DFT results

α-SnO (space group P4/nmm), point defect P_O, 1/16 substitution | revPBE+D3(BJ) | D(E) averaged from about 0.4 eV below to about 0.4 eV above EF: 0.127 states/eV per atom
Fe₂Li₂CS (space group P4mm), point defect v_Fe⁰, 24 atoms per supercell | r2SCAN+rVV10 (remark: doubtful) | D(E) averaged from about 0.4 eV below to about 0.4 eV above EF: 0.340 states/eV per atom | spin polarisation near the Fermi level: -29.87 % | cell spin magnetic moment: 4.001 μ_B | maximum spin magnetic moment on a single atom: 1.222 μ_B
delta′-NbN (space group P6₃/mmc) | revPBE | D(E) averaged from about 0.4 eV below to about 0.4 eV above EF: 0.211 states/eV per atom
B20 NiSi, point defect Al_Ni, dopant: Al, 6.25% | PBEsol | D(E) averaged from about 0.4 eV below to about 0.4 eV above EF: 0.412 states/eV per atom
L1₁-ordered CuPt, point defect v_Pt⁰, 32 atoms per supercell | r²SCAN | D(E) averaged from about 0.4 eV below to about 0.4 eV above EF: 0.498 states/eV per atom
NiPd₂PtSi₄ (space group Pm), point defect Au_Pd (next to 2 Pd, 2 Pt and 6 Si), dopant: Au, 25% | PBE | D(E) averaged from about 0.4 eV below to about 0.4 eV above EF: 0.298 states/eV per atom
RuB₂ (space group Pmmn) | revTPSS | D(E) averaged from about 0.4 eV below to about 0.4 eV above EF: 0.245 states/eV per atom
ordered Si₀.₅Ge₂.₅C₂ (space group Cm) | GFN1-xTB (tight binding) (remark: doubtful: it relaxed to a cell whose proportions differ from the given one's by over 8%) | D(E) averaged from about 0.4 eV below to about 0.4 eV above EF: 0.167 states/eV per atom | maximum zone-centre vibrational frequency of the computational cell: 1004 cm-1 | enthalpy of mixing ΔH_mix from the Cm end members Si₃C₂ and Ge₃C₂: 59.66 meV/atom
hcp Li (space group P63/mmc), Cd substituting for Li, 1 in 48 | BLYP | D(E) averaged from about 0.4 eV below to about 0.4 eV above EF: 0.456 states/eV per atom
Be2Mn (space group P63/mmc), neutral Be vacancy (site 1 of 2), 36-atom cell | vdW-DF-cx | D(E) averaged from about 0.4 eV below to about 0.4 eV above EF: 0.629 states/eV per atom
Zr₂Al₄C₅ (space group R3̄m), point defect Cd_Al (site 2 of 2), dopant: Cd, 25% | SCAN | D(E) averaged from about 0.4 eV below to about 0.4 eV above EF: 0.329 states/eV per atom
Ge₂Si₂C (space group Cm) | GFN1-xTB (tight binding) | D(E) averaged from about 0.4 eV below to about 0.4 eV above EF: 0.197 states/eV per atom
MoW₂ (space group I4/mmm), point defect Fe_W, 1/18 substitution | PBEsol | D(E) averaged from about 0.4 eV below to about 0.4 eV above EF: 0.707 states/eV per atom
Ta₃ZrSi₂Ge₂ (space group Fmmm) | r²SCAN | D(E) averaged from about 0.4 eV below to about 0.4 eV above EF: 0.409 states/eV per atom
ordered Ta₃Sn₀.₅Ge₀.₅ (space group Pm3̄) | PBEsol (remark: doubtful) | D(E) averaged from about 0.4 eV below to about 0.4 eV above EF: 0.888 states/eV per atom
antiperovskite PdCu₃N | PBEsol | D(E) averaged from about 0.4 eV below to about 0.4 eV above EF: 0.142 states/eV per atom